Computed values

* clean (-111)-oriented monoclinic ZrO₂ surface, Cl atom (bonded to Si; 3.8 Å above the adsorbate-free surface's top heavy atom) of intact adsorbed SiCl4, coverage 0.75 per nm²: r2SCAN on r2SCAN+rVV10 geometries (remark: at best metastable, as a reacted form is lower) ground-state q_Bader(Cl) -0.72 e, Bader charge on core-ionised Cl, counting the hole's positive charge 0.03 e, Bader electrons gained by the adsorbate upon core-hole creation (overestimates the charge transfer) 0.15
* hydroxylated (0001) slab of hexagonal La₂O₃ (OH coverage: 10.0 nm⁻²), Cl atom (bonded to La of the surface; accepting 3 H bonds from O) of reacted Cl2 (split into 2 × Cl (on La)), coverage 0.83 per nm²: r2SCAN on r2SCAN+rVV10 geometries (remark: one of several forms of this termination; the surface is metastable, as it has a lower form; other products may be lower) ground-state q_Bader(Cl) -0.79 e
* clean Pt(111), Cl atom (in Cl2Si; bonded to Si; one of 2 alike) of reacted Si2Cl6 (split into Cl3Si (on Pt), Cl2Si (on Pt) and Cl (on Pt)), coverage 0.94 per nm²: r2SCAN on r2SCAN+rVV10 geometries (remark: other products may be lower) ground-state q_Bader(Cl) -0.72 e, Bader charge on core-ionised Cl, counting the hole's positive charge -0.04 e, Bader electrons gained by the adsorbate upon core-hole creation (overestimates the charge transfer) 0.82, spread of initial-state Cl 2p3/2 binding-energy shifts over like sites (maximum minus minimum) 0.24 eV
* clean Al(111), Cl atom (in AlCl2; bonded to Al) of the adsorbed product of the step AlCl3 → AlCl2* + Cl*, coverage 0.91 per nm²: r2SCAN on r2SCAN+rVV10 geometries (remark: the product may have lower forms) ground-state q_Bader(Cl) -0.80 e, Bader charge on core-ionised Cl, counting the hole's positive charge -0.07 e, Bader electrons gained by the adsorbate upon core-hole creation (overestimates the charge transfer) 0.91